[SevenNet-l3i5 (machine-learned potential)] TiTa2W2Cr (C2/m): bulk elastic modulus = 225 GPa
[CHGNet 0.3.0 (machine-learned potential)] ZrSi2O6 (C222), at 2 GPa: volume per atom = 17.2 Å^3/atom
[MACE-MPA-0 (machine-learned potential)] HfZr3S4O4 (Cmmm): lowest optical-branch frequency at the BZ center (negative for an imaginary mode) = -34.55 cm^-1
[PBEsol] RuFe2Ni (P4/mmm), +1% uniaxial strain along [001]: calculated band gap = 0.00 eV
[PET-OMat-S (machine-learned potential)] ordered Hf0.5Ti0.5Si2 (Amm2), ε_[100] = -0.75%, uniaxial: strain energy Es = 0.574 meV/atom, uniaxial normal stress (compression negative) = -1.584 GPa
[PET-MAD-S 1.6+D3(BJ) (machine-learned potential)] MgSn3O4 (Amm2), -0.8% biaxial strain parallel to (001): volume per atom = 17.3 Å^3/atom
[PBEsol] HCdOBr (P63mc): calculated band gap = 1.54 eV
[HSE06] VPO5 (C2/m), shear strain of +3% between the [010] and [100] directions: calculated band gap = 3.28 eV